compound, system, method, remark, "solute binding energy relative to a substitutional site in bulk Ir, negative if bound [eV]"
Ir (fcc) sigma-9 (114)[11̄0] symmetric tilt boundary containing Mo, "Ir substitutional site, 0.9 Å off the boundary plane, 1 solute/1.25 nm²", r2SCAN meta-GGA, this method missed its lab check, -0.34